Simulation summary

Formula & Space group & Case & experiment & Theory & Remark & Result \\
\hline
1T-TiSeS & P3m1 & - & - & DFT-LDA & - & computed electronic band gap 0.0 eV \\
O6 Pb2 Sn1 Ti1 & Pmm2 & - & - & r²SCAN & - & cell volume per atom 13 A^3/atom \\
Bi2 O6 U1 & P$\bar{3}$m1 & - & - & MACE-MPA-0 (machine-learned potential) & - & cell volume per atom 14 A^3/atom \\
Ag1 Au3 Sb1 & C2/c & - & - & GGA-PBEsol & - & Debye characteristic temperature from elastic data 131.0 K \\
Ag4 Cu4 Ni1 & I4/mmm & - & - & HSE & - & heat of formation 0.1 eV per atom \\
Zr2CrN & P63/mmc & - & - & PET-OMat-S (machine-learned potential) & not the ground state & isotropic shear modulus μ (Hill approximation) 61.11 GPa; VRH-averaged elastic modulus E 154.0 GPa; C$_{11}$ 224.8 GPa; C$_{12}$ 104.2 GPa; C$_{13}$ 29.46 GPa; C$_{33}$ 202.7 GPa \\
C$_{18}$H$_{4}$F$_{4}$N$_{4}$S$_{4}$ & P$\bar{1}$ & at 1.5 GPa & - & rVV10 & - & hole effective mass m$_{h}$* harmonically averaged over directions 1.546 m₀ \\
Pt2 Sn1 U2 & P4/mbm & +3% shear strain between [100] and [001] & - & GGA-PBEsol & - & N(E) within ~0.2 eV of E$_{F}$ 2.694 states/eV per atom; DOS spin polarization near E$_{F}$ 74.85 %; largest on-site spin moment 1.620 Bohr magnetons; ΔE vs. the undeformed cell 2.293 meV/atom; τ$_{shear}$ 1.173 GPa \\
RhSi2 & Fm-3m & - & - & GGA-PBEsol & - & compression modulus 174 GPa \\
Ga1 O4 V1 & P1 & - & - & PET-MAD-S 1.6+D3(BJ) (machine-learned potential) & - & min. optical phonon freq. at Γ (imag. as negative) 73.72 cm-1 \\
RhCo3C & Pm-3m & - & - & GGA-PBEsol & - & N(E) within ~0.2 eV of E$_{F}$ 1.627 states/eV per atom; DOS spin polarization near E$_{F}$ -31.09 %; isotropic shear modulus μ (Hill approximation) 89.07 GPa; VRH-averaged elastic modulus E 234.0 GPa; C$_{11}$ 373.9 GPa; C$_{12}$ 126.9 GPa \\
K2AgAuSe2 & C2/m & - & - & r²SCAN & - & ρ 5.090 g/cm³; average nearest-neighbor distance 2.752 angstrom; lattice parameter a 8.316 angstrom; unit cell dimension b 6.540 angstrom; cell parameter along the c axis 6.493 angstrom; lattice parameter β (conventional cell) 91.69 deg \\
V2TiSi2C5 & P3m1 & - & - & GGA-PBEsol & - & cell volume per atom 11 A^3/atom \\
Lu2 Ni2 O7 & Fd$\bar{3}$m & - & - & HSE & - & computed minimum vertical band gap 1.918 eV; isotropic shear modulus μ (Hill approximation) 133.0 GPa; VRH-averaged elastic modulus E 332.8 GPa; C$_{11}$ 386.2 GPa; C$_{12}$ 141.0 GPa; C$_{44}$ 140.4 GPa \\
Rh3VAs4 & Pm & - & - & PBEsol+DMFT & - & maximum dynamically screened moment of a d shell in the paramagnetic state 1.079 Bohr magnetons; maximum equal-time d-shell moment 2.123 Bohr magnetons; QP mass enhancement 1.786 \\
CuCdGaS3 & Cc & P1 order with 71% unlike pairs & - & HSE & - & ρ 4.509 g/cm³; average nearest-neighbor distance 2.323 angstrom; lattice parameter a 6.807 angstrom; unit cell dimension b 11.65 angstrom; cell parameter along the c axis 6.800 angstrom; lattice parameter β (conventional cell) 111.0 deg \\
tetragonal BaTiO$_{3}$ & P4mm & +5.4% shear strain between [100] and [001] & BaTiO3 (P4mm): band gap 3.3 eV (n-type) & MN15 & - & computed electronic band gap 5.3 eV \\
HfZrSnTe6 & P3m1 & - & - & HSE & doubtful: it includes the strain energy of another functional's geometry & heat of formation -0.7 eV per atom \\
Cu3 Mn1 Ni1 Pd4 & Fmm2 & at 2 GPa & - & MACE-MPA-0 (machine-learned potential) & - & cell volume per atom 14 A^3/atom \\
Sc4Co2NiZn & R-3m & - & - & WC & - & N(E) within ~0.2 eV of E$_{F}$ 0.710 states/eV per atom \\
C1 S2 & R$\bar{3}$c & - & - & r²SCAN+rVV10 & - & effective mass of electrons 2.30 m₀ \\
Ni1 Pd1 Si1 & P4/nmm & - & - & RPA@r²SCAN & - & heat of formation -0.4 eV per atom \\
In1 Mn2 Pd4 Sn1 & R$\bar{3}$m & no spin & - & vdW-DF-cx & - & N(E) within ~0.4 eV of E$_{F}$ 1.831 states/eV per atom \\
ordered Sn$_{0.25}$Ge$_{0.125}$Si$_{0.625}$ & Imm2 & - & - & SevenNet-l3i5 (machine-learned potential) & - & cell volume per atom 24 A^3/atom \\